{"formula": "delafossite-type CuNbN2", "xc": "r²SCAN+rVV10", "total magnetic moment per atom [μB/atom]": 0.00}
{"formula": "monoclinic CoP4", "sg": "P21/c, no. 14", "xc": "DFT (r2SCAN)", "total magnetic moment per atom [μB/atom]": 0.00}
{"formula": "monoclinic KNaCdO2", "sg": "C2/c, no. 15", "xc": "DFT (r2SCAN)", "total magnetic moment per atom [μB/atom]": 0.00}
{"formula": "NaSn2As2", "sg": "R-3m", "xc": "DFT (PBE)", "total magnetic moment per atom [μB/atom]": 0.00}
{"formula": "orthorhombic AgNiF3", "sg": "Imm2, no. 44", "xc": "r²SCAN+U", "total magnetic moment per atom [μB/atom]": 0.00}
{"formula": "orthorhombic Sr2FeO4", "sg": "Cmce, no. 64", "xc": "r²SCAN+U+rVV10", "remark": "the magnetic order is undecided", "total magnetic moment per atom [μB/atom]": 0.57}
{"formula": "orthorhombic RbNaAu2O4", "sg": "Cmmm, no. 65", "xc": "r²SCAN+rVV10", "total magnetic moment per atom [μB/atom]": 0.00}
{"formula": "rhombohedral NaAgIn2S4", "sg": "R-3m, no. 166", "xc": "r²SCAN+rVV10", "total magnetic moment per atom [μB/atom]": 0.00}
{"formula": "tetragonal Zr2GeH", "sg": "I4/mcm, no. 140", "xc": "DFT (r2SCAN)", "total magnetic moment per atom [μB/atom]": 0.00}
{"formula": "rhombohedral Tl2Mn(TeO3)2", "sg": "R-3m, no. 166", "xc": "DFT (r2SCAN)", "total magnetic moment per atom [μB/atom]": 0.00}
{"formula": "ReO3", "sg": "P-31c", "xc": "DFT (PBE)", "total magnetic moment per atom [μB/atom]": 0.00}
{"formula": "perovskite NaFeF3", "xc": "r²SCAN+rVV10", "total magnetic moment per atom [μB/atom]": 0.00}
{"formula": "tetragonal Ga2Te5", "sg": "I4/m, no. 87", "xc": "DFT (PBE)", "total magnetic moment per atom [μB/atom]": 0.00}
{"formula": "orthorhombic ZnMn2OF4", "sg": "Imm2, no. 44", "xc": "r²SCAN+U", "total magnetic moment per atom [μB/atom]": 0.00}
{"formula": "orthorhombic Ba2ZnAlSi2", "sg": "Pmm2, no. 25", "xc": "DFT (r2SCAN)", "total magnetic moment per atom [μB/atom]": 0.12}
{"formula": "Si2ON2", "sg": "Cmc21", "xc": "DFT (PBEsol)", "total magnetic moment per atom [μB/atom]": 0.00}